Computed values

Compound	Case	Method	Remark	Result
Si0.5Ge0.5(100)-(2×1) with Cl-capped dimers (one Cl per dimer atom) and adsorbed H2	molecular adsorption, coverage 0.82 nm⁻²	r2SCAN+rVV10	one random arrangement of the alloy	E_def,surf 0.00 eV; deformation energy of the adsorbate 0.00 eV; interaction energy between the deformed adsorbate and the deformed surface -0.04 eV; dispersion component of the adsorption energy from the nonlocal correlation functional -0.03 eV; ΔZPE_ads 0.03 eV; highest-frequency harmonic mode of the adsorbate 4408 cm-1
Al(iBu)3 adsorbed on bare Cu(111)	molecular adsorption, coverage 0.67 nm⁻²	r2SCAN+rVV10	-	E_def,surf 0.03 eV; deformation energy of the adsorbate 0.91 eV; interaction energy between the deformed adsorbate and the deformed surface -2.76 eV; dispersion component of the adsorption energy from the nonlocal correlation functional -1.11 eV
F adatom on clean GaP(110)	areal density of adsorbates: 0.80 nm⁻²	r2SCAN+rVV10	-	E_def,surf 0.99 eV; interaction energy between the deformed adsorbate and the deformed surface -4.66 eV; dispersion component of the adsorption energy from the nonlocal correlation functional -0.05 eV; ΔZPE_ads 0.05 eV; highest-frequency harmonic mode of the adsorbate 629 cm-1
adsorbed F2 on alpha-quartz SiO2(0001), 9.7 geminal SiOH/nm²	molecular adsorption, coverage 0.70 nm⁻²	r2SCAN+rVV10	at best metastable, as a reacted form is lower in r2SCAN+rVV10	E_def,surf 0.01 eV; deformation energy of the adsorbate 0.00 eV; interaction energy between the deformed adsorbate and the deformed surface -0.20 eV; dispersion component of the adsorption energy from the nonlocal correlation functional -0.10 eV; ΔZPE_ads 0.02 eV; highest-frequency harmonic mode of the adsorbate 967 cm-1
InMe3 adsorbed on bare Si(100), with buckled dimers (p(2×2))	molecular adsorption, coverage 0.85 nm⁻²	r2SCAN+rVV10	at best metastable, as a reacted form is lower in r2SCAN+rVV10	E_def,surf 0.17 eV; deformation energy of the adsorbate 0.15 eV; interaction energy between the deformed adsorbate and the deformed surface -1.03 eV; dispersion component of the adsorption energy from the nonlocal correlation functional -0.34 eV
ZrCl4 adsorbed on bare TiN(111), ending in Ti	coverage 1.08 per nm², intact	r2SCAN+rVV10	partly dissociated, with a bond stretched by over 18%; may include a change of the slab's magnetic state; the slab's magnetism is unchecked; the slab's magnetism is probably much exaggerated; at best metastable, as a reacted form is lower in r2SCAN+rVV10	E_def,surf 0.24 eV; deformation energy of the adsorbate 5.21 eV; interaction energy between the deformed adsorbate and the deformed surface -10.33 eV; dispersion component of the adsorption energy from the nonlocal correlation functional -0.79 eV; ΔZPE_ads 0.01 eV; highest-frequency harmonic mode of the adsorbate 317 cm-1
BCl3 on the bare MgO(100) surface	molecular adsorption, coverage 0.71 nm⁻²	r2SCAN+rVV10	a bond of the surface opens	E_def,surf 1.07 eV; deformation energy of the adsorbate 2.25 eV; interaction energy between the deformed adsorbate and the deformed surface -5.59 eV; dispersion component of the adsorption energy from the nonlocal correlation functional -0.33 eV; ΔZPE_ads 0.03 eV; highest-frequency harmonic mode of the adsorbate 1003 cm-1
adsorbed CHF3 on β-Si3N4(0001) with surface densities of 6.0 nm⁻² NH2 and 6.0 nm⁻² NH	molecular adsorption, coverage 0.67 nm⁻²	r2SCAN+rVV10	-	E_def,surf 0.01 eV; deformation energy of the adsorbate 0.01 eV; interaction energy between the deformed adsorbate and the deformed surface -0.50 eV; dispersion component of the adsorption energy from the nonlocal correlation functional -0.18 eV; ΔZPE_ads 0.02 eV; highest-frequency harmonic mode of the adsorbate 3163 cm-1